Simulation summary

Q: What does SOGGA give for CsK$_2$Na$_2$H$_5$ in C2/m, #12 (remark: doubtful: it includes the strain energy of another functional's geometry)?
A: The mixing energy relative to CsK$_4$H$_5$ and CsNa$_4$H$_5$ in the C2/m structure is 23.73 meV atom⁻¹.